According to MACE-MPA-0 (machine-learned potential), MgNi2Al [#123] has a single-crystal elastic constant C44 of 84.48 GPa, a Poisson's ratio (Voigt–Reuss–Hill average) of 0.298, a longitudinal wave speed c_L in a polycrystal of 5.810 km s⁻¹, a transverse acoustic velocity v_T in polycrystalline form of 3.115 km s⁻¹ and a Debye characteristic temperature from elastic data of 440.4 K. According to PET-OMAD-S (machine-learned potential), K2Mg2PAs [#99] has a single-crystal elastic constant C44 of 14.43 GPa, a Poisson's ratio (Voigt–Reuss–Hill average) of 0.222, a longitudinal wave speed c_L in a polycrystal of 4.638 km s⁻¹, a transverse acoustic velocity v_T in polycrystalline form of 2.771 km s⁻¹ and a Debye characteristic temperature from elastic data of 310.5 K. At the PET-MAD-S 1.6 (machine-learned potential) level, Hf4RhPd [#123] shows a single-crystal elastic constant C44 of 70.61 GPa, a Poisson's ratio (Voigt–Reuss–Hill average) of 0.342, a longitudinal wave speed c_L in a polycrystal of 3.702 km s⁻¹, a transverse acoustic velocity v_T in polycrystalline form of 1.812 km s⁻¹ and a Debye characteristic temperature from elastic data of 227.2 K. According to PET-OMat-S (machine-learned potential), Ag2HgPbTe4 [#121] has a single-crystal elastic constant C44 of 14.78 GPa, a Poisson's ratio (Voigt–Reuss–Hill average) of 0.371, a longitudinal wave speed c_L in a polycrystal of 2.708 km s⁻¹, a transverse acoustic velocity v_T in polycrystalline form of 1.226 km s⁻¹ and a Debye characteristic temperature from elastic data of 124.8 K. According to MACE-MPA-0 (machine-learned potential), Ba3OS2 [#164] has a single-crystal elastic constant C44 of 26.36 GPa, a Poisson's ratio (Voigt–Reuss–Hill average) of 0.303, a longitudinal wave speed c_L in a polycrystal of 3.808 km s⁻¹, a transverse acoustic velocity v_T in polycrystalline form of 2.023 km s⁻¹ and a Debye characteristic temperature from elastic data of 217.9 K. At the LDA level, MgTiIrGa [#216] shows a single-crystal elastic constant C44 of 122.1 GPa and a Poisson's ratio (Voigt–Reuss–Hill average) of 0.337. At the PET-OMat-S (machine-learned potential) level, In7PAs5Sb [R3m] shows a single-crystal elastic constant C44 of 21.08 GPa, a Poisson's ratio (Voigt–Reuss–Hill average) of 0.285, a theoretical Vickers hardness (H_v, empirical model) of 3.568 GPa, a longitudinal wave speed c_L in a polycrystal of 3.876 km s⁻¹, a transverse acoustic velocity v_T in polycrystalline form of 2.124 km s⁻¹ and a Debye characteristic temperature from elastic data of 226.5 K. At the MACE-MPA-0 (machine-learned potential) level, PtAu2Cu9 [#164] shows a single-crystal elastic constant C44 of 44.41 GPa, a Poisson's ratio (Voigt–Reuss–Hill average) of 0.340, a longitudinal wave speed c_L in a polycrystal of 4.196 km s⁻¹, a transverse acoustic velocity v_T in polycrystalline form of 2.064 km s⁻¹ and a Debye characteristic temperature from elastic data of 290.6 K. At the SevenNet-l3i5 (machine-learned potential) level, Y3Al4Ge2 [#189] shows a single-crystal elastic constant C44 of 35.97 GPa, a Poisson's ratio (Voigt–Reuss–Hill average) of 0.330, a longitudinal wave speed c_L in a polycrystal of 4.950 km s⁻¹, a transverse acoustic velocity v_T in polycrystalline form of 2.495 km s⁻¹ and a Debye characteristic temperature from elastic data of 304.3 K. At the SevenNet-0 (machine-learned potential) level, CoZn2Al6 [#189] (remark: doubtful: it relaxed to a cell whose proportions differ from the given one's by over 8%) shows a single-crystal elastic constant C44 of 0.30 GPa and a Poisson's ratio (Voigt–Reuss–Hill average) of 0.478. At the HSE06 level, ordered LiMg0.5Zn0.5 [#225] shows a single-crystal elastic constant C44 of 33.88 GPa and a Poisson's ratio (Voigt–Reuss–Hill average) of 0.259. According to SevenNet-0 (machine-learned potential), Zr2Ti3Al [#166] has a single-crystal elastic constant C44 of 19.21 GPa, a Poisson's ratio (Voigt–Reuss–Hill average) of 0.430, a longitudinal wave speed c_L in a polycrystal of 4.779 km s⁻¹, a transverse acoustic velocity v_T in polycrystalline form of 1.673 km s⁻¹ and a Debye characteristic temperature from elastic data of 211.8 K. At the SevenNet-l3i5 (machine-learned potential) level, Ba2CaSe3 [#164] shows a single-crystal elastic constant C44 of 22.68 GPa, a Poisson's ratio (Voigt–Reuss–Hill average) of 0.284, a longitudinal wave speed c_L in a polycrystal of 3.687 km s⁻¹, a transverse acoustic velocity v_T in polycrystalline form of 2.023 km s⁻¹ and a Debye characteristic temperature from elastic data of 208.2 K. At the MACE-MPA-0 (machine-learned potential) level, Sc2GeC [#194] shows a single-crystal elastic constant C44 of 69.36 GPa, a Poisson's ratio (Voigt–Reuss–Hill average) of 0.217, a longitudinal wave speed c_L in a polycrystal of 6.540 km s⁻¹, a transverse acoustic velocity v_T in polycrystalline form of 3.931 km s⁻¹ and a Debye characteristic temperature from elastic data of 506.3 K. At the PET-OMAD-S+D3(BJ) (machine-learned potential) level, ZrSnPtS6 [P3m1] (remark: doubtful: it relaxed to a cell whose proportions differ from the given one's by over 8%) shows a single-crystal elastic constant C44 of 23.64 GPa and a Poisson's ratio (Voigt–Reuss–Hill average) of 0.254. At the SevenNet-l3i5 (machine-learned potential) level, BeZnS2 [#122] shows a single-crystal elastic constant C44 of 52.60 GPa, a Poisson's ratio (Voigt–Reuss–Hill average) of 0.285, a longitudinal wave speed c_L in a polycrystal of 6.190 km s⁻¹, a transverse acoustic velocity v_T in polycrystalline form of 3.393 km s⁻¹ and a Debye characteristic temperature from elastic data of 437.3 K. At the PBEsol level, ZrTa2Al4 [I4/mmm] shows a single-crystal elastic constant C44 of 93.38 GPa, a Poisson's ratio (Voigt–Reuss–Hill average) of 0.226, a longitudinal wave speed c_L in a polycrystal of 5.917 km s⁻¹, a transverse acoustic velocity v_T in polycrystalline form of 3.522 km s⁻¹ and a Debye characteristic temperature from elastic data of 449.7 K. According to SevenNet-0 (machine-learned potential), La2N [P4/mmm] has a single-crystal elastic constant C44 of 25.83 GPa, a Poisson's ratio (Voigt–Reuss–Hill average) of 0.312, a longitudinal wave speed c_L in a polycrystal of 3.734 km s⁻¹, a transverse acoustic velocity v_T in polycrystalline form of 1.951 km s⁻¹ and a Debye characteristic temperature from elastic data of 224.0 K. At the PBEsol level, B5N2P2As [#119] shows a single-crystal elastic constant C44 of 201.1 GPa, a Poisson's ratio (Voigt–Reuss–Hill average) of 0.163, a theoretical Vickers hardness (H_v, empirical model) of 26.94 GPa, a longitudinal wave speed c_L in a polycrystal of 10.78 km s⁻¹, a transverse acoustic velocity v_T in polycrystalline form of 6.840 km s⁻¹ and a Debye characteristic temperature from elastic data of 1056 K. According to PET-OMat-S (machine-learned potential), NiCo2Sn2 [#156] has a single-crystal elastic constant C44 of 45.29 GPa, a Poisson's ratio (Voigt–Reuss–Hill average) of 0.317, a longitudinal wave speed c_L in a polycrystal of 4.738 km s⁻¹, a transverse acoustic velocity v_T in polycrystalline form of 2.451 km s⁻¹ and a Debye characteristic temperature from elastic data of 326.4 K. According to PBEsol+D3(BJ)-ATM, MgHfIrTl [#216] has a single-crystal elastic constant C44 of 94.27 GPa and a Poisson's ratio (Voigt–Reuss–Hill average) of 0.387. At the PET-OMat-S (machine-learned potential) level, B2CSe [#122] shows a single-crystal elastic constant C44 of 191.6 GPa, a Poisson's ratio (Voigt–Reuss–Hill average) of 0.169, a longitudinal wave speed c_L in a polycrystal of 9.554 km s⁻¹, a transverse acoustic velocity v_T in polycrystalline form of 6.028 km s⁻¹ and a Debye characteristic temperature from elastic data of 918.4 K. According to PET-MAD-S 1.6 (machine-learned potential), Pb5C4Ge [#119] has a single-crystal elastic constant C44 of 31.08 GPa, a Poisson's ratio (Voigt–Reuss–Hill average) of 0.311, a longitudinal wave speed c_L in a polycrystal of 3.457 km s⁻¹, a transverse acoustic velocity v_T in polycrystalline form of 1.810 km s⁻¹ and a Debye characteristic temperature from elastic data of 217.6 K. At the PBEsol level, In2Al5P3Sb4 [#160] shows a single-crystal elastic constant C44 of 25.42 GPa, a Poisson's ratio (Voigt–Reuss–Hill average) of 0.289, a theoretical Vickers hardness (H_v, empirical model) of 4.350 GPa, a longitudinal wave speed c_L in a polycrystal of 4.805 km s⁻¹, a transverse acoustic velocity v_T in polycrystalline form of 2.618 km s⁻¹ and a Debye characteristic temperature from elastic data of 291.1 K.